Computed values

Within ωB97M-V/SMD//B3LYP-D4, acid attack by H3O⁺ on the phosphosilicate glass (PSG) model cluster PO(OH)2-OPO(OH)2 in water with hydrolysis of the P–O bond (3 further explicit waters, etchant at 1 mol/L, associative path) (remark: this method missed its lab check; in ωB97M-V/SMD it lies below a neighboring minimum, so is no barrier from that side; probably too high, as the hydronium must stay beside the bond) is found to have a Gibbs free energy of the first transition state (P-O bond formation and H transfer) relative to the separated reactants at 25 °C of 72.8 kJ/mol.

the aqueous oxidation of the Si-Ge bond of SiF3-GeH3 (a cluster model of SiGe) by HO2⁻ (3 further explicit waters, etchant at 1 mol/L, multistep oxidation) was studied in ωB97M-V/SMD//B3LYP-D4 (remark: this method missed its lab check; no saddle was found, so a constrained structure stands in for it), where its G(TS1) − G(separated reactants) for Si–O formation at 25 °C equals 18.9 kJ/mol.

Within ωB97M-V/C-PCM//B3LYP-D4, the aqueous cleavage of the Si-Ge bond of SiF3-GeH3 (a cluster model of SiGe) by OH⁻ (3 further explicit waters, etchant at 1 mol/L, associative path) (remark: this method missed its lab check; no saddle was found, so a constrained structure stands in for it) is found to have a G(TS1) − G(separated reactants) for Si–O formation at 25 °C of 45.0 kJ/mol and a free energy of the fourth transition state (forming the Si–O bond) with respect to the isolated reactants at 25 °C of -39.0 kJ/mol.

Within ωB97M-V/C-PCM//B3LYP-D4, aqueous-phase Ge–H bond breaking by the HF2⁻ ion in Ge(GeH3)2F-H (a molecular model of germanium) (3 further explicit waters, etchant at 1 mol/L, associative path) (remark: this method missed its lab check; no saddle was found, so a constrained structure stands in for it) is found to have a G(TS1) − G(separated reactants) for Ge–F formation at 25 °C of 45.8 kJ/mol.

Within ωB97M-V/SMD//B3LYP-D4, H3PO4-assisted hydrolysis of the Si–O bond in the silicon oxynitride cluster model Si(NH2)2(OH)-OSiH3 in aqueous solution (3 further explicit waters, etchant at 1 mol/L, associative path) (remark: this method missed its lab check; the vibrations don't confirm a saddle) is found to have a Gibbs free energy of the first transition state (Si-O bond formation and H transfer) relative to the separated reactants at 25 °C of 11.1 kJ/mol.

the aqueous oxidation of the Si-H bond of Si-H at a corner of a ten-atom cage cut from silicon and capped with H, as on a (111) face (a cluster model of silicon) by H2O2 (3 further explicit waters, etchant at 1 mol/L, multistep oxidation) was studied in PBE0-D3(BJ)/SMD//B3LYP-D4 (remark: this method missed its lab check; in ωB97M-V/SMD it lies below a neighboring minimum, so is no barrier from that side), where its Gibbs free energy of the first transition state (Si-O bond formation and 2 H transfers) relative to the separated reactants at 25 °C equals 98.8 kJ/mol.

the aqueous cleavage of the Ge-Ge bond of Ge(GeH3)(OH)2-GeH3 (a cluster model of germanium) by HF (3 further explicit waters, etchant at 1 mol/L, associative path) was studied in r2SCAN-D4/SMD//B3LYP-D4 (remark: this method missed its lab check; in ωB97M-V/SMD it lies below a neighboring minimum, so is no barrier from that side), where its Gibbs free energy of the first transition state (Ge-F bond formation and 2 H transfers) relative to the separated reactants at 25 °C equals 44.8 kJ/mol.

Within PBE0-D3(BJ)/SMD//B3LYP-D4, the aqueous cleavage of the Si-Sn bond of SiF3-SnH3 (a cluster model of SiGeSn) by OH⁻ (3 further explicit waters, etchant at 1 mol/L, associative path) (remark: this method missed its lab check; no saddle was found, so a constrained structure stands in for it; in ωB97M-V/SMD it lies below a neighboring minimum, so is no barrier from that side) is found to have a Gibbs free energy of the first transition state (Si-O bond formation and H transfer) relative to the separated reactants at 25 °C of 35.0 kJ/mol.

Within ωB97M-V/SMD//B3LYP-D4, Si(GeH3)(OH)2–GeH3 + H2O (aqueous Si–Ge cleavage assisted by NH3, SiGe cluster model) (3 further explicit waters, etchant at 1 mol/L, associative path) (remark: this method missed its lab check; in ωB97M-V/SMD it lies below a neighboring minimum, so is no barrier from that side) is found to have a G(TS1) − G(separated reactants) for Si–O formation at 25 °C of 54.9 kJ/mol and a Gibbs free energy ΔG at 25 °C of the second transition state, in which the Si–Ge bond breaks and H is transferred, referenced to infinitely separated reactants of 50.9 kJ/mol.

the Ge–H oxidation reaction of GeF3-H with the HO2⁻ ion in aqueous solution (3 further explicit waters, etchant at 1 mol/L, multistep oxidation) was studied in PBE0-D3(BJ)/SMD//B3LYP-D4 (remark: this method missed its lab check; no saddle was found, so a constrained structure stands in for it; in ωB97M-V/SMD it lies below a neighboring minimum, so is no barrier from that side), where its G(TS1) − G(separated reactants) for Ge–O formation at 25 °C equals 26.1 kJ/mol.

Within r2SCAN-D4/SMD//B3LYP-D4, the aqueous oxidation of the Si-H bond of Si(OH)-H on an edge of a ten-atom cage cut from silicon and capped with H, as on a (100) face (a cluster model of silicon) by H2O2 (3 further explicit waters, etchant at 1 mol/L, multistep oxidation) (remark: this method missed its lab check; in ωB97M-V/SMD it lies below a neighboring minimum, so is no barrier from that side) is found to have a Gibbs free energy of the first transition state (Si-O bond formation and H transfer) relative to the separated reactants at 25 °C of 56.4 kJ/mol.

Within ωB97M-V/C-PCM//B3LYP-D4, the aqueous cleavage of the Si-Ge bond of SiH2(GeH3)-GeH3 (a cluster model of SiGe) by F⁻ with NH4⁺ (3 further explicit waters, etchant at 1 mol/L, its parts already together, direct path with no adduct) (remark: this method missed its lab check; no saddle was found, so a constrained structure stands in for it) is found to have a TS1 Gibbs energy minus the sum of the isolated reactant Gibbs energies (Si-F formation, Si-Ge scission, T = 25 °C) of 99.3 kJ/mol and a ΔG_TS2 relative to the free reactants (Si-O bond forming, T = 25 °C) of 75.0 kJ/mol.

the aqueous cleavage of the Ge-Si bond of GeF3-SiH3 (a cluster model of SiGe) by water (3 further explicit waters, in pure water, associative path) was studied in PBE0-D3(BJ)/SMD//B3LYP-D4 (remark: this method missed its lab check; no saddle was found, so a constrained structure stands in for it), where its G(TS1) − G(separated reactants) for Ge–O formation at 25 °C equals 22.6 kJ/mol.

Si–Ge bond oxidation by peracetic acid in water (SiH2(OH)–Ge(SiH3)3 cluster model of SiGe) (3 further explicit waters, etchant at 1 mol/L, multistep oxidation) was studied in PBE0-D3(BJ)/SMD//B3LYP-D4 (remark: this method missed its lab check; in ωB97M-V/SMD it lies below a neighboring minimum, so is no barrier from that side), where its Gibbs free energy of the first transition state (Si-O bond formation and H transfer) relative to the separated reactants at 25 °C equals 62.9 kJ/mol.

Si–Si oxidation by ClO⁻(aq) in silicon modeled as the Si(SiH3)F2-SiH3 cluster (3 further explicit waters, etchant at 1 mol/L, multistep oxidation) was studied in DLPNO-CCSD(T)/CBS//B3LYP-D4 plus ωB97M-V/SMD solvation (remark: this method missed its lab check; no saddle was found, so a constrained structure stands in for it), where its G(TS1) − G(separated reactants) for Si–O formation at 25 °C equals 41.0 kJ/mol.

the reaction of the HF2⁻ anion with Si(GeH3)F2–GeH3 (model compound for SiGe) that cleaves the Si–Ge linkage in water (3 further explicit waters, etchant at 1 mol/L, associative path) was studied in ωB97M-V/SMD//B3LYP-D4 (remark: this method missed its lab check; in ωB97M-V/SMD it lies below a neighboring minimum, so is no barrier from that side), where its G(TS1) − G(separated reactants) for Si–F formation at 25 °C equals 15.4 kJ/mol.